Computed values

Crystal  Symmetry  Method  Theoretical band gap [eV]
HfH2Se2  C2/m, no. 12  GW (G₀W₀@PBEsol)  1.54
NbMo5PtCu  Pmm2, no. 25  HSE06  0.00